[r²SCAN] interstitial H at the metastable form of the coincidence interface of NiAl(110) with N-terminated wurtzite AlN(000-1), optimal segregation site, A = 0.93 nm² per solute, coincidence lattice of 8:11 surface meshes, azimuthal rotation 12.4°, AlN strained by 3.7% and -2.7% (remark: an idealized interface, with no sites tried inside the AlN; the clean interface may be only metastable): smallest H-Ni spacing around the H solute = 1.63 angstrom, smallest H-Al spacing around the H solute = 2.07 angstrom, q_Bader of the H solute = -0.36 e, H solute Voronoi volume = 11.9 Å^3